| Formula | Space group | Method | Total magnetic moment [μB per formula unit] | Magnetic polarization J [T] |
|---|---|---|---|---|
| LaCm3(PO4)4 | Cm, No. 8 | r2SCAN meta-GGA | 7 | 0.26 |